{"compound": "α-cristobalite SiO2 (101) with silanol number αOH = 4.9 nm⁻² (single silanols)", "system": "C atom (in a molecule with no bond to the surface; bonded to 3 H and N) of intact adsorbed MeNHNH2, coverage 0.61 per nm²", "method": "r2SCAN ΔSCF on r2SCAN+rVV10 geometries", "remark": "its lab check passed, but had no case like this", "C 1s binding energy (referenced to the vacuum level of the adsorbate-free surface, calibrated to one measured line) [eV]": 291.89}